Simulation summary

1. Mo-site Fe in free-standing 2H-MoS$_2$ single layer: dielectric-dependent range-separated hybrid r²SCAN (remark: its spin or shape changed in this method; such values missed their lab check) charge-state transition level (2+/+) referenced to the VBM -0.04 eV, charge-state transition level (2+/+) under the CBM 2.79 eV, charge-state transition energy E(+2/+1) on the absolute vacuum scale -6.70 eV
2. gas-phase reaction Rh(hfac)3 + H2 → RhH(hfac)2 + Hhfac, hfac: hexafluoroacetylacetonato: ωB97M(2)//PBE0-D3(BJ) (remark: not checked against measurements; oxidative addition wasn't searched) one-step barrier height in enthalpy at 298 K with respect to the free reactants 158.5 kJ mol⁻¹
3. I atom transfer from adsorbed SiCl$_3$I to the Si-terminated Mo$_3$Si(110) surface, leaving SiCl$_3$*: harmonic transition-state theory on optB88-vdW//rev-vdW-DF2 (remark: the same calculation in rev-vdW-DF2 missed its lab check on barriers; an adsorbed state has a lower form, perhaps behind a barrier; DFT didn't follow the whole path) log10 of the forward rate coefficient in s⁻¹ at 200 °C 11.2, log10 of the forward rate coefficient in s⁻¹ at 300 °C 11.4, log10 of the forward rate coefficient in s⁻¹ at 400 °C 11.6
4. Si(100)-(2×1), with one OH and one H on each dimer, and every OH on the same side of the row, after replacing 3.4 OH per nm² by Cl, 1.18 nm² cell: r²SCAN+rVV10 average Bader charge on added Cl atoms coordinated to 1 Si -0.77 e, average Cl–Si bond length of added Cl bonded to 1 Si 2.070 Å
5. α-cristobalite SiO$_2$(101) with 4.9 single Si-OH groups per nm², reaction O-Zr(C5H5)(NMe2)2* + NH3 → O-Zr(C5H5)(NH2)(NMe2)* + HNMe2 (co-reactant's ligand exchange; following O-H* + ZrCp(NMe2)3 → O-Zr(C5H5)(NMe2)2* + HNMe2; the grafted Zr is bonded to one O of the surface), 1.63 nm² supercell: r²SCAN+rVV10 (remark: not checked against measurements; other bonds change too) reaction energy ΔE, separated reactants → separated products 0.23 eV, reaction energy to the adsorbed product state, referenced to the separated reactants, before desorption -0.46 eV, desorption energy of the gaseous product 0.68 eV
6. gas-phase dissociative ionization e⁻ + B(CH2tBu)Cl2 → B(CH2tBu)Cl + Cl⁺ + 2 e⁻: PBE0-D3(BJ)//ωB97X-D3(BJ) (remark: not checked against measurements) thermodynamic energy threshold E$_{thr}$ at 0 K 18.02 eV
7. 4H-SiC(0001), with one H on each top Si atom, after adsorbing 2.0 HF per nm², reaction HF(g) → HF(surface, split or whole), 0.98 nm² supercell: rev-vdW-DF2//r²SCAN+rVV10 (remark: r2SCAN+rVV10 missed its lab check on metals; a rebuilt layer, which a real surface needn't reach; on the hexagonally stacked one of this polytype's two terraces) cumulative average reaction energy up to this coverage, starting from zero -0.84 eV, interval-averaged reaction energy (coverage from 1.0/nm² to the current coverage) -1.72 eV
8. gas-phase reaction PbMe → Pb + Me: ωB97M(2)//PBE0-D3(BJ) (remark: spin-orbit coupling is treated only roughly) bond dissociation enthalpy (BDE) at 298 K 145.5 kJ mol⁻¹
9. Σ3 (112)[1$\bar{1}$0] symmetric tilt grain boundary in fcc Au: DFT-r2SCAN distance from the center of the largest interstitial hole to the nearest nucleus 2.20 Å
10. rutile tin dioxide, $\mathrm{Al_{Sn}}$–$\mathrm{V_{O}}$, charge +1, atom: Sn with 5 O at 1.97 to 2.04 Å, 2.3 Å from the defect: r²SCAN ΔSCF (remark: such values missed their lab check, which had only other elements) ΔBE(Sn 3d) vs. defect-free bulk 0.88 eV, initial-state contribution to the Sn 3d core-level shift relative to the perfect crystal 0.97 eV, screening contribution to the Sn 3d binding-energy shift with respect to the pristine crystal -0.09 eV
11. α-NbPd$_3$, (101) single crystal, in-plane transport perpendicular to [010], fully diffuse surface scattering (p = 0): r²SCAN + a Boltzmann size-effect model (remark: not checked against measurements; its bulk resistivity comes from a calculation that missed its lab check) thin-film resistivity at 295 K and 5 nm thickness 36.8 μΩ cm, thin-film resistivity at 295 K and 10 nm thickness 27.8 μΩ cm, thin-film resistivity at 295 K and 20 nm thickness 22.8 μΩ cm
12. otherwise H-covered Ge(110), band of the Ge-H stretch of GeH bonded to three Ge (2 modes per cell) at the reacting site after the step GeH4(g) → GeH3* + H* (at two bonded surface atoms (bare Ge and bare Ge)), 1.4 nm² cell: r²SCAN+rVV10 (remark: the product may have lower forms) d$_{avg}$ of the bonds involved in the stretching mode 1.545 Å, bond-projected interatomic force constant in Cartesian coordinates 14.7 eV/Å²
13. AlN (aluminum nitride), $\mathrm{Al_{N}}$, charge -1, spin 1/2, about Cs symmetry, nucleus: N with 4 Al at 1.86 to 1.91 Å, 3.15 Å from the atom with the most spin, mean of 2 alike: r²SCAN on HSE06 geometries Voronoi spin population of the atom 0.074 electrons
14. amorphous Ga2O3, Ga atom (with a share of the trapped electrons; neighbours O at 1.98, 1.99 and 2.20 Å; nearest metal Ga at 2.96 Å; 1.98 Å from the defect) at interstitial H (charge -1; as a hydroxyl; nearest metals Ga at 2.0 Å, Ga at 2.5 Å, Ga at 2.5 Å, Ga at 3.1 Å and Ga at 3.7 Å): HSE06 on r²SCAN geometries (remark: such values missed their lab check; a learned potential made the glass; metals trap two of the electrons, and in HSE06 such forms are almost never as stable as charge +1) quadrupole interaction constant C_Q of the ⁷¹Ga nucleus 33.2 MHz, asymmetry parameter of the nuclear quadrupole interaction 0.83
15. ZB AlN containing 4.17% calcium and 4.17% zirconium (cation basis), fully relaxed, single Al$_{44}$Ca$_2$Zr$_2$N$_{48}$ SQS: HSE06 on r²SCAN+rVV10 geometries (remark: not checked against measurements) VBM position with the wurtzite VBM as zero, anion-aligned 0.57 eV, ΔCBM vs. wurtzite, anion alignment -0.97 eV
16. InGaZnO$_4$ in a low-density amorphous state at 4.75 g/cm³, In atom (neighbours O at 2.09, 2.11, 2.14, 2.14 and 2.29 Å; nearest metal Ga at 3.08 Å; 3.05 Å from the defect) at an O vacancy holding two H (charge +1; as H2; the missing O was bonded to 1 Ga and 2 Zn; nearest metals Ga at 1.8 Å, Zn at 2.6 Å, Zn at 2.8 Å, In at 3.1 Å and Ga at 3.7 Å): DFT-r2SCAN (remark: a learned potential made the glass; the structure isn't a minimum in HSE06; this form is never the stable one in HSE06) s-projected atomic spin population (PAW sphere) -0.001 electrons, p-orbital spin population in the atom's PAW sphere -0.002 electrons, d spin density integrated over the atom's PAW sphere 0.001 electrons
17. single Mo adatom on the Rh(111) surface: r²SCAN+rVV10 (remark: this method missed its lab check on barriers; the slab's magnetism may be an artefact) minimum activation energy for surface diffusion by hopping 0.437 eV
18. the gas-phase dissociative electron attachment e⁻ + RhCl(CO) → Rh(CO) + Cl⁻: CCSD(T)//ωB97X-D3(BJ) (remark: not checked against measurements; a ground state's spin is unsure) thermodynamic energy threshold E$_{thr}$ at 0 K -0.25 eV
19. gaseous Rh(iPr-amd)(CO)2, name: dicarbonyl(N,N'-diisopropylacetamidinato)rhodium: binary-encounter-Bethe (BEB) theory on Hartree-Fock orbitals with an ωB97M-V threshold (remark: not checked against measurements; Hartree-Fock's electronic state may differ from DFT's) ⟨σ$_{ion}$ v⟩ for Maxwellian electrons at kT_e = 2 eV 9e-16 m³/s, ⟨σ$_{ion}$ v⟩ for Maxwellian electrons at kT_e = 3 eV 6.2e-15 m³/s, ⟨σ$_{ion}$ v⟩ for Maxwellian electrons at kT_e = 5 eV 3.9e-14 m³/s, ⟨σ$_{ion}$ v⟩ for Maxwellian electrons at kT_e = 10 eV 2.1e-13 m³/s
20. gas-phase dissociative electron attachment e⁻ + SiHEt3 → SiEt3⁻ + H: CCSD(T)//ωB97X-D3(BJ) (remark: not checked against measurements) thermodynamic energy threshold E$_{thr}$ at 0 K 2.94 eV
21. cubic Al$_3$Sc (scandium trialuminide) in Pm$\bar{3}$m, no. 221, free-standing (111) slab, 0.94 nm thick,, 4 monolayers, 300 K, transport along [10$\bar{1}$]: DFT-r2SCAN (remark: not checked against measurements) ballistic-limit G/W 6.10 G₀/nm, specific ballistic conductance G$_b$/A 0.501 ×10¹⁵ S/m², ballistic conductance per unit area relative to bulk 0.876, conductivity ratio σ/σ$_{bulk}$ assuming equal, constant relaxation times 0.435
22. HfSiO4 in I41/amd, interstitial Ti, in the lowest form on its migration path: DFT-HSE06 (remark: the supercell may bias an open shell's anisotropy; not checked against measurements) lowest principal value of the force dipole tensor at defect charge q = +2, Fermi level at the top of the valence band (positive when it dilates the crystal) 9.4 eV, intermediate principal double-force moment of the defect (elastic dipole, positive = expansive), charge +2, Fermi level at the top of the valence band 12.7 eV, P$_1$ in the +2 charge state for E$_F$ = E$_v$ (elastic dipole principal values ordered P$_1$ ≥ P$_2$ ≥ P$_3$, positive for dilatation of the crystal) 25.1 eV
23. the gas-phase reaction AlH2(nPr) → AlH + C3H8: transition-state theory on PBE0-D3(BJ) (remark: not checked against measurements) log10 of the HPL rate constant k∞ in s⁻¹ at 200 °C -13.0, log10 of the HPL rate constant k∞ in s⁻¹ at 300 °C -8.6, log10 of the HPL rate constant k∞ in s⁻¹ at 400 °C -5.4
24. NiSi in Pnma, interstitial B, most stable site, B next to 4 Si and 6 Ni: DFT-r2SCAN lowest of the three local vibrational mode energies of B (host atoms fixed) 47 meV, ħω_2 of B in the frozen host (ω$_1$ ≤ ω$_2$ ≤ ω$_3$) 63 meV, highest of the three localised-mode energies of boron (frozen host) 66 meV
25. GaN (gallium nitride), $\mathrm{V_{N}}$, charge +2, spin 1/2, about C3v symmetry, nucleus: Ga with 3 N at 1.88 Å, 3.58 Å from the atom with the most spin: DFT-HSE06 (remark: this charge is never the stable one; rough, as it's sensitive to the k-mesh; the isotropic part lacks core polarization) ⁶⁹Ga isotropic hyperfine coupling -13.6 MHz, ⁶⁹Ga anisotropic hyperfine parameter b (A∥ = a + 2b) 18.1 MHz
26. elementary step CHCCH* + * → CHC* + CH* on Cu(111): RPBE//rev-vdW-DF2 energy barrier for the surface reaction from the adsorbed initial state 1.84 eV
27. AlB2-type TiB2 in P6/mmm, r2SCAN structure: DFT-PBEsol ρ₀λ product along a (constant mean free path approximation) 21.1 ×10⁻¹⁶ Ω m², product of bulk resistivity and electron mean free path for current along c, with constant mean free path 27.4 ×10⁻¹⁶ Ω m², ρ$_{0λ}$ from the directionally averaged conductivity in the constant-mean-free-path approximation 22.8 ×10⁻¹⁶ Ω m²
28. Ge-H oxidation of Ge(OH)$_3$-H by HO$_2$⁻(aq), reactants plus 3 explicit H2O, etchant conc. 1 M, multistep oxidative route: r²SCAN-D4/SMD//B3LYP-D4 (remark: this method missed its lab check) Gibbs free energy of association of the separated reactants into the reactant complex at 25 °C -9.3 kJ mol⁻¹, Gibbs free energy of the first transition state (Ge-O bond formation) relative to the separated reactants at 25 °C 12.7 kJ mol⁻¹, ΔG(INT) vs. separated reactants (adduct, 25 °C) -7.5 kJ mol⁻¹, ΔG(isolated reactants → TS2) at 25 °C (H-O forms while Ge-H and O-O break in TS2) 42.6 kJ mol⁻¹, G(product complex) − G(separated reactants) at 25 °C -378.5 kJ mol⁻¹
29. amorphous In-Ga-Zn oxide (In:Ga:Zn = 10:1:1), O atom (neighbours In at 2.13 Å (which has 5 O), In at 2.16 Å (5 O), In at 2.28 Å (6 O), In at 2.42 Å (5 O); 2.72 Å from the defect) at an O vacancy (charge 0; the missing O was bonded to 4 In; nearest metals In at 1.9 Å, In at 2.1 Å, In at 2.3 Å, In at 2.3 Å and In at 3.4 Å), 1 eV broadening, energy scale calibrated to ZnO's measured peak: r²SCAN with half a core hole (remark: such values missed their lab check; a learned potential made the glass) onset energy of the oxygen K-edge NEXAFS spectrum at the 0.25 Mb level 530.68 eV, spectral centroid E$_c$ of the oxygen K-edge absorption in the range 528 to 548 eV 537.97 eV, O K-edge XAS peak position (1st of 4 peaks) 531.9 eV, photon energy of O K-edge absorption peak 2 of 4 535.4 eV, photon energy at the 3rd of 4 O K-edge absorption maxima 538.6 eV, O K-edge XAS peak position (4th of 4 peaks) 545.5 eV
30. ZrNi2Si2 in I4/mmm, r2SCAN structure: DFT-HSE06 specific Sharvin conductance, (001) plane 0.907 ×10¹⁵ S/m², specific Sharvin conductance, (100) plane 0.691 ×10¹⁵ S/m², specific Sharvin conductance, (110) plane 0.665 ×10¹⁵ S/m², specific Sharvin conductance, (101) plane 0.734 ×10¹⁵ S/m², specific Sharvin conductance, (111) plane 0.676 ×10¹⁵ S/m²
31. the gas-phase dissociative ionization e⁻ + SnH(OMe) → Sn(OMe)⁺ + H + 2 e⁻: r²SCAN-D4//ωB97X-D3(BJ) (remark: not checked against measurements) thermodynamic energy threshold E$_{thr}$ at 0 K 9.09 eV
32. polar Pca2₁ HfO$_2$ containing Ca on 3.12% of cation sites together with compensating O-site vacancies on 1.56% of O sites, coherently strained (001) film, -3% biaxial, disorder represented by one Hf$_{31}$CaO$_{63}$ quasirandom cell, single ferroelectric domain, 1-axis long, 3-axis parallel to the fluorite-referenced polarization: r²SCAN+rVV10 (remark: not checked against measurements) elastic stiffness constant C$_{44}$ 99 GPa, elastic stiffness constant C$_{55}$ 106 GPa, elastic stiffness constant C$_{66}$ 151 GPa